DFT results

S at the (10-12)[1-210] symmetric tilt grain boundary in hcp Ru, substituting for Ru, 5.84 solute atoms per nm² | DFT-r2SCAN | minimum S-Ru internuclear distance 2.40 Å | min. S-S interatomic distance, d_min 2.70 Å | Bader charge on the sulfur solute -0.55 e | GB expansion along the plane normal, referenced to the clean GB -0.25 Å